Calculated properties

- LaScSi in I4/mmm: r2SCAN meta-GGA theoretical band gap 0.00 eV
- Rb2LiTlF6 in Fm-3m: HSE06 hybrid DFT theoretical band gap 5.50 eV